Q: What does GLLB-SC give for a freestanding sheet of Ga4Te2SeS (+2% uniaxial strain along a shortest lattice vector, other dimensions held)?
A: The calculated Eg is 2.41 eV.